Within r²SCAN+rVV10, In2PbNaI6 (R3, #146) is found to have a formation energy of -0.72 eV per atom.
Within r²SCAN, FeVSc (Imma, #74) is found to have a resistivity times mean free path along worst axis of 25.9 ×10⁻¹⁶ Ω m² and a spin polarisation of current of 30 %.